GGA-PBE predicts that the Mo2W(0 1 0) surface (space group Fmmm, #69) (thickness t = 8.9 Å) (remark: doubtful: it includes the strain energy of another functional's geometry) has a surface energy of 2.94 J/m^2.
GGA-PBE gives the Ge2Hf2NiPt(11-20) surface (space group R3m, #160) (thickness t = 8.4 Å) (remark: doubtful: it includes the strain energy of another functional's geometry) a surface energy of 1.99 J/m^2.
PET-OMat-S (machine-learned potential) predicts that the NiPtSi2(0 1 0) surface (space group Pmc21, #26) (thickness t = 17.4 Å) has a surface energy of 1.83 J/m^2.
AM05 gives the (0001) surface of Zr3Al (space group P63/mmc) (5.0 Å film) a surface energy of 1.91 J/m^2.
GGA-PBE predicts that the HfMoN2(11-20) surface (space group P-6m2, #187) (thickness t = 5.4 Å) (remark: doubtful: it includes the strain energy of another functional's geometry) has a surface energy of 0.92 J/m^2.
GGA-PBEsol predicts that the (11-20) surface of Ga2Al3As4Sb (space group R3m) (4.1 Å film) has a surface energy of 0.56 J/m^2.
GGA-PBE predicts that the ilmenite-type CdO3Sn(11-20) surface (thickness t = 11.0 Å) (remark: doubtful: it includes the strain energy of another functional's geometry) has a surface energy of 1.03 J/m^2.
GGA-PBE predicts that the CN4Ti5(0 1 0) surface (space group Immm, #71) (thickness t = 4.3 Å) has a surface energy of 1.41 J/m^2.
PET-OMAD-S (machine-learned potential) predicts that the AsGa2N(11-20) surface (space group P3m1, #156) (thickness t = 3.6 Å) has a surface energy of 0.15 J/m^2.
PET-OMat-S (machine-learned potential) gives the GeNiPdSi(0 1 0) surface (space group Pmc21, #26) (thickness t = 5.9 Å) a surface energy of 1.30 J/m^2.
GGA-PBEsol predicts that the hexagonal Gd2O3(0001) surface (space group P-3m1, #164) (thickness t = 17.3 Å) (remark: doubtful: it includes the strain energy of another functional's geometry) has a surface energy of 0.82 J/m^2.
PBE+D3 predicts that the (11-20) surface of CdHgSTe (space group R3m) (8.7 Å film) (remark: doubtful: it includes the strain energy of another functional's geometry) has a surface energy of 0.27 J/m^2.